First-principles data

- NbW4 (C2/m), (100) surface plane, 6.5 Å film: DFT-PBEsol work function 4.40 eV
- Mn2CoGa (F-43m), Ge incorporated on the Ga sublattice, 1 in 8: DFT (r2SCAN) density of states within about 0.4 eV of the Fermi level 0.358 states/eV per atom, spin polarisation near the Fermi level 17.78 %, net spin moment of the cell 65 μB, largest spin moment on one atom 3.611 μB